{"formula": "SrCa3Rh intermetallic", "sg": "No. 2", "case": "V_Ca⁰ defect (10-fold site), relative to the pure elements, supercell of 30 atoms", "xc": "DFT (PBEsol)", "energy of formation [eV]": 1.61}
{"formula": "Nb2CN", "sg": "No. 156", "case": "V_Nb⁰ defect (site 2 of 4), relative to the pure elements, supercell of 32 atoms", "xc": "PET-OMat-S (machine-learned potential)", "energy of formation [eV]": 2.49}
{"formula": "titanium tungsten aluminum carbide (Ti4WAl2C3)", "sg": "No. 160", "case": "V_Ti⁰ defect (site 3 of 4), relative to the pure elements, supercell of 40 atoms", "xc": "MACE-MPA-0 (machine-learned potential)", "energy of formation [eV]": 4.54}
{"formula": "YPdTl intermetallic", "sg": "No. 157", "case": "Pd_Tl⁰ defect, relative to the pure elements, supercell of 27 atoms", "xc": "PET-OMat-S (machine-learned potential)", "energy of formation [eV]": -0.37}
{"formula": "ScRhCu2 intermetallic", "sg": "No. 123", "case": "V_Rh⁰ defect, relative to the pure elements, supercell of 32 atoms", "xc": "r2SCAN+SOC", "remark": "doubtful: it includes the strain energy of another functional's geometry", "energy of formation [eV]": 2.46}
{"formula": "Hf3FeCo2 intermetallic", "sg": "No. 164", "case": "V_Co⁰ defect (site 3 of 3), relative to the pure elements, supercell of 36 atoms", "xc": "r2SCAN+rVV10", "remark": "doubtful: it includes the strain energy of another functional's geometry", "energy of formation [eV]": 2.13}
{"formula": "rubidium potassium magnesium hydride (RbKMgH4)", "sg": "No. 107", "case": "K_i⁰ defect, relative to the pure elements, supercell of 63 atoms", "xc": "r2SCAN meta-GGA", "energy of formation [eV]": 3.02}
{"formula": "LiLuS2", "sg": "R-3m", "case": "neutral Li vacancy, 28-atom cell, from the pure elements", "xc": "DFT (PBEsol)", "energy of formation [eV]": 3.41}
{"formula": "Ba2Pt6BSb", "sg": "No. 166", "case": "Ba_i⁰ defect, relative to the pure elements, supercell of 30 atoms", "xc": "DFT (PBEsol)", "energy of formation [eV]": 0.98}
{"formula": "SrAuZn2Sn intermetallic", "sg": "No. 107", "case": "V_Au⁰ defect, relative to the pure elements, supercell of 25 atoms", "xc": "r2SCAN+D3(BJ)+SOC", "energy of formation [eV]": 1.53}
{"formula": "ordered In0.125Ga0.875P0.625As0.375", "sg": "No. 6", "case": "O_i⁰ defect, relative to the pure elements, supercell of 32 atoms", "xc": "r2SCAN meta-GGA", "energy of formation [eV]": -1.09}
{"formula": "TaW3Se7Te", "sg": "No. 156", "case": "V_W⁰ defect (site 3 of 3), relative to the pure elements, supercell of 48 atoms", "xc": "r2SCAN meta-GGA", "remark": "doubtful: it includes the strain energy of another functional's geometry", "energy of formation [eV]": 4.88}
{"formula": "TlSe-type KInS2", "case": "H_i⁰ defect, relative to the pure elements, supercell of 32 atoms", "xc": "r2SCAN meta-GGA", "energy of formation [eV]": 2.30}
{"formula": "tantalum vanadium carbide (Ta5VC3)", "sg": "No. 156", "case": "Vac_Ta⁰ defect (site 3 of 5), relative to the pure elements, supercell of 36 atoms", "xc": "r2SCAN+SOC", "remark": "doubtful: it includes the strain energy of another functional's geometry", "energy of formation [eV]": 5.05}
{"formula": "Mn2Fe3Ga3 intermetallic", "sg": "No. 47", "case": "V_Fe⁰ defect (site 1 of 3), relative to the pure elements, supercell of 32 atoms", "xc": "r2SCAN+rVV10", "energy of formation [eV]": 1.51}
{"formula": "Pt7Ag intermetallic", "sg": "No. 225", "case": "Pt_Ag⁰ defect, 32-site supercell, μ_Ag at the Ag-rich limit", "xc": "SevenNet-0 (machine-learned potential)", "energy of formation [eV]": 0.06}
{"formula": "CsAgF3", "sg": "Cmmm", "case": "neutral F vacancy (site 1 of 2), 30-atom cell, from the pure elements", "xc": "optPBE-vdW", "remark": "doubtful: it includes the strain energy of another functional's geometry", "energy of formation [eV]": 2.15}
{"formula": "scandium zinc nitride (Sc3ZnN)", "sg": "No. 74", "case": "V_N⁰ defect, relative to the pure elements, supercell of 30 atoms", "xc": "DFT (PBEsol)", "energy of formation [eV]": 4.74}
{"formula": "ScCu2Zn10 intermetallic", "sg": "No. 2", "case": "B_i⁰ defect, relative to the pure elements, supercell of 26 atoms", "xc": "HSE06 hybrid DFT", "remark": "doubtful: it includes the strain energy of another functional's geometry", "energy of formation [eV]": 1.91}
{"formula": "vanadium hafnium tantalum carbide (VHfTaC3)", "sg": "No. 156", "case": "Vac_Hf⁰ defect, relative to the pure elements, supercell of 24 atoms", "xc": "HSE06 hybrid DFT", "remark": "doubtful: it includes the strain energy of another functional's geometry", "energy of formation [eV]": 6.95}
{"formula": "zirconium gold tin carbide (Zr4AuSnC2)", "sg": "No. 187", "case": "C_i⁰ defect, relative to the pure elements, supercell of 32 atoms", "xc": "SOGGA", "remark": "doubtful: it includes the strain energy of another functional's geometry", "energy of formation [eV]": 0.74}
{"formula": "Pd12Au3Sb", "sg": "P4/mmm", "case": "neutral Sb-on-Pd antisite (site 3 of 5), 32-atom cell, from the pure elements", "xc": "PET-OMat-S (machine-learned potential)", "energy of formation [eV]": -1.03}
{"formula": "BaSb2P", "sg": "No. 12", "case": "Sb_P⁰ defect, relative to the pure elements, supercell of 32 atoms", "xc": "PET-OMAD-S+D3(BJ) (machine-learned potential)", "energy of formation [eV]": 0.24}
{"formula": "YPt5As", "sg": "P4/mmm", "case": "neutral Pt-on-As antisite, 28-atom cell, from the pure elements", "xc": "DFT-LDA", "energy of formation [eV]": 2.02}
{"formula": "yttrium silver indium germanide (Y3AgIn3Ge2)", "sg": "No. 157", "case": "Ag_i⁰ defect, relative to the pure elements, supercell of 27 atoms", "xc": "PET-OMat-S (machine-learned potential)", "energy of formation [eV]": 2.51}
{"formula": "Te2Se", "case": "V_Te⁰ defect (3-fold site) in a sheet, 48-site supercell, μ_Se at the Se-rich limit", "xc": "r2SCAN meta-GGA", "energy of formation [eV]": 0.63}
{"formula": "V4W5 intermetallic", "sg": "No. 139", "case": "W_V⁰ defect, 27-site supercell, μ_W at the W-rich limit", "xc": "r2SCAN meta-GGA", "energy of formation [eV]": -0.27}
{"formula": "RbCuCl3", "sg": "C2/c", "case": "neutral Cu vacancy (site 1 of 2), 40-atom cell, from the pure elements", "xc": "HSE06 hybrid DFT", "remark": "doubtful: it includes the strain energy of another functional's geometry", "energy of formation [eV]": 3.92}
{"formula": "platinum nickel silicide (Pt2NiSi4)", "sg": "No. 166", "case": "Pt_Si⁰ defect (9-fold site), relative to the pure elements, supercell of 28 atoms", "xc": "r2SCAN+SOC", "energy of formation [eV]": 0.39}
{"formula": "Hf2MoPt intermetallic", "sg": "No. 123", "case": "O_i⁰ defect, relative to the pure elements, supercell of 32 atoms", "xc": "DFT (PBEsol)", "energy of formation [eV]": -1.54}
{"formula": "Pb4Sn3S5Se2", "sg": "No. 8", "case": "Pb_Sn⁰ defect (site 1 of 3), relative to the pure elements, supercell of 42 atoms", "xc": "PET-MAD-S 1.6 (machine-learned potential)", "energy of formation [eV]": -0.60}
{"formula": "Ti2WAl intermetallic", "sg": "No. 123", "case": "V_Al⁰ defect, relative to the pure elements, supercell of 32 atoms", "xc": "MS-PBEl", "remark": "doubtful: it includes the strain energy of another functional's geometry", "energy of formation [eV]": 3.03}